Simulation summary

monoclinic IrBr3 (iridium tribromide) (C2/m, no. 12) by r2SCAN+D3(BJ) => mean spacing of the layers 6.020 Å
monoclinic TiSnS4 (P2/m, no. 10) by PBE+D3(BJ) => mean spacing of the layers 5.583 Å
WMoS2Te2 (Cm) by r2SCAN+D3(BJ) => mean spacing of the layers 6.859 Å
monoclinic W2CrMoO12 (Cm, no. 8) by rVV10 => mean spacing of the layers 7.111 Å
monoclinic BiSbTe3 (C2/m, no. 12) by PBE+D3(BJ) => mean spacing of the layers 10.03 Å
monoclinic ordered WS1.5Se0.5 (C2/m, no. 12) by PBE+D3(BJ) => mean spacing of the layers 6.177 Å
monoclinic ordered W0.5Mo0.5Te2 (Cm, no. 8) by PBE+D3(BJ) => mean spacing of the layers 6.864 Å
monoclinic HfSnS4 (C2/m, no. 12) by PBE+D3(BJ) => mean spacing of the layers 5.802 Å
monoclinic ordered InSe0.5S0.5 (Cm, no. 8) by PBE+D3(BJ) => mean spacing of the layers 8.198 Å
SnPtS2Se2 (P2/m) by PBE+D3(BJ) => mean spacing of the layers 5.423 Å
monoclinic CaMg2I6 (C2/m, no. 12) by PBE+D3(BJ) => mean spacing of the layers 6.859 Å
monoclinic Li3AuH4O4 (Cm, no. 8) by PBE+D3(BJ) => mean spacing of the layers 5.284 Å